Computed values

According to r2SCAN+rVV10, the etch step (*O)SiF3 + HF(g) + NH3(g) → *OH + NH3(g) + SiF4(g) (HF breaking the last Si-O back bond, with NH3 as the proton's relay; once the site has reacted with 2 HF) on amorphous SiO₂ surface with an OH density of 4.1 nm⁻² (initial bond lengths at one Si site: Si–F 1.57, 1.57, 1.57 Å, Si–O 1.59 Å, cell area 1.45 nm²) (remark: not checked against measurements; a proton is already shared or passed in the adsorbed state; a structure isn't fully relaxed; one patch of a glass that a learned potential made; one site of one small amorphous model; the surface is metastable, as it has a lower form) has a co-adsorption energy of both molecules before reaction (negative if bound) of -1.82 eV.